DFT results

Compound  Symmetry  Method  Remark  Energy of mixing from Zr2Pd and Ti2Pd in the I4/mmm structure [meV/atom]
ZrTiPd  Cmcm  LDA  doubtful: it includes the strain energy of another functional's geometry  38.92
ordered Zr₀.₅Ti₁.₅Pd  Amm2  LAK  doubtful: it includes the strain energy of another functional's geometry  30.41
Zr3TiPd2  Amm2  LAK  doubtful: it includes the strain energy of another functional's geometry  28.95